HSE06-D3(BJ)//r²SCAN+rVV10 with a ωB97M-V cluster correction run on SiO2 (amorphous, Si-CH3 coverage 4.1 nm⁻²), etch step (*O)3Si(CH3) + HF(g) + H2O(g) → (*O)2SiF(CH3) + *OH + H2O(g) (HF breaking the Si-O back bond, with H2O as the proton's relay), at the Si that starts bonded to O at 1.61, O at 1.64, O at 1.66 and C at 1.84 Å, whose 1.66 Å bond breaks, 1.45 nm² cell (remark: not checked against measurements; one patch of a glass that a learned potential made; one site of one small amorphous model) finished: coadsorption energy E_coads of both reactant molecules (negative = bound) = -1.03 eV